Simulation summary

Q: What does PET-MAD-S 1.6 (machine-learned potential) give for SnPbO3 (space group Amm2, no. 38) (+2.25% (010) biaxial strain)?
A: The E(ε) − E(0) is 10.72 meV atom⁻¹ and the average in-plane stress (σxx + σyy)/2 (tensile > 0) is 5.277 GPa.

Q: What does rigid-ion Morse (force field) give for AlZnScO4 (space group R3m, no. 160) (+2% (0001) biaxial strain)?
A: The E(ε) − E(0) is 7.523 meV atom⁻¹ and the average in-plane stress (σxx + σyy)/2 (tensile > 0) is 5.458 GPa.